Calculated properties

Compound	System	Functional	Remark	Result
the reaction cyclo[CH2CH2CHCHCH]* → CpH* + H* on Si-terminated tetragonal MoSi2(112)	-	rev-vdW-DF2	not checked against measurements; the surface itself rearranges	energy change of the surface reaction, each species adsorbed on its own -0.26 eV
unsupported (100) nanosheet comprising 5 cationic layers of t-HfO₂ (P42/nmc)	indexed on a 3.6 × 3.6 × 5.2 Å cell, bare	r2SCAN+rVV10	the same calculation in HSE06 missed its lab check; the k-mesh can miss a band edge	bulk-referenced ionization potential (average of the two surfaces) 6.19 eV
InGaZnO₄ (amorphous, low density, 5.24 g/cm³)	Ga atom (bonded to 4 O; 3.98 Å from the defect) at an O vacancy (charge +2; the missing O was bonded to 1 In, 1 Ga and 1 Zn; nearest metals In at 2.5 Å, Zn at 2.7 Å, Ga at 2.8 Å, Zn at 3.0 Å and In at 3.1 Å)	DFT (r2SCAN)	such values missed their lab check; a learned potential made the glass	⁷¹Ga quadrupolar coupling constant C_Q -17.6 MHz; asymmetry ηQ of the quadrupole coupling tensor 0.78
isolated system of one neutral aluminum atom and one neutral iron atom	lowest electronic state found, spin-unrestricted	scalar-relativistic MP2	less sure, as one determinant describes the pair poorly; unlike r2SCAN's	net number of unpaired electrons at 1.3 Å 1; net number of unpaired electrons at 1.8 Å 5